{"formula": "TiPtSi", "sg": "Pnma, No. 62", "case": "neutral Ti vacancy, Ti-rich", "xc": "DFT (r2SCAN)", "defect formation energy [eV]": 3.14}
{"formula": "MoPt3Si4", "sg": "Pnma", "xc": "r2SCAN, from the Fermi surface", "mean plasma frequency [eV]": 3.10}
{"formula": "Pb7BeTi12O32", "sg": "Cm", "case": "(11-2) surface", "xc": "r2SCAN+rVV10", "surface energy [J/m2]": 0.78}
{"formula": "CaMg8Hg15Cd8S32(103)", "sg": "I-4, No. 82", "xc": "DFT (r2SCAN)", "surface energy [J/m2]": 0.48}
{"formula": "Cu2HgGeSeS3(010)", "sg": "Cm, No. 8", "xc": "DFT (r2SCAN)", "remark": "on (010), next to Hg and S", "barrier to splitting adsorbed H2 in r2SCAN [eV]": 0.82, "barrier to splitting gaseous H2 in r2SCAN [eV]": 0.764, "transition-state energy for splitting H2 in r2SCAN [eV]": 0.76}
{"formula": "eulytite-type bismuth germanate", "xc": "an optimally tuned hybrid with spin-orbit coupling", "computed band gap [eV]": 5.13, "measured": "band gap = 4.1 eV (eulytite, 298 K, approximate value)"}
{"formula": "MgSnF4(100)", "sg": "C2, No. 5", "xc": "DD-RSH-CAM, as a correction to r2SCAN+rVV10", "ionisation energy by DD-RSH-CAM [eV]": 7.51, "electron affinity by DD-RSH-CAM [eV]": 1.47}
{"formula": "Li3La2(BO3)3(100)", "sg": "P21/c, No. 14", "xc": "DFT (r2SCAN)", "surface energy [J/m2]": 0.82}
{"formula": "distorted infinite-layer CaFeO2", "xc": "r2SCAN+U", "net moment [μB/atom]": 0.00}
{"formula": "Fe5Ga3Ge2", "sg": "C2/m, No. 12", "xc": "DFT (r2SCAN)", "energy of formation [eV/atom]": 0.07}
{"formula": "Zn3SeS2(100)", "sg": "Imm2, No. 44", "xc": "DFT (r2SCAN)", "surface energy [J/m2]": 0.49}
{"formula": "MoSb2O4(TeO3)2", "sg": "C2/c, No. 15", "xc": "r2SCAN+rVV10", "computed band gap [eV]": 2.63}